First-principles data

Formula; Case; Method; Remark; Bulk-to-free-surface segregation energy of an interstitial solute, bulk NiAl to SiC fracture surface (negative ⇒ segregation favoured) [eV]
interstitial B at the coincidence interface of NiAl(110) with Si-terminated 3C-SiC(111); one solute atom per 1.16 nm², matched at 10:14 surface cells, rotated by 10.9°, SiC strained by 1.4% and -0.6%; DFT-r2SCAN; "not checked against measurements; an idealized interface, with no sites tried inside the SiC; a lower, rearranged form isn't counted; includes a transfer of charge that parted faces wouldn't have"; -3.58